Calculated properties

Crystal; Functional; Remark; Rate per path of exchange with a surface atom (25 °C) [s⁻¹]; Rate per path of exchange with a surface atom (100 °C) [s⁻¹]; Rate per path of exchange with a surface atom (250 °C) [s⁻¹]; Rate per path of exchange with a surface atom (400 °C) [s⁻¹]
single Pd atom adsorbed on Au(100); transition-state theory on r2SCAN+rVV10; "this method missed its lab check on barriers; the prefactor is assumed, and may be tenfold off"; 1.8e+06; 3.2e+07; 8.7e+08; 5.4e+09
individual silver atom adsorbed on the (110) surface of copper under an equibiaxial compressive strain of 3%; transition-state theory on PBEsol with r2SCAN+rVV10's prefactor; "not checked against measurements; the prefactor is assumed, and may be tenfold off"; 7.6e+06; 9.1e+07; 1.5e+09; 7.3e+09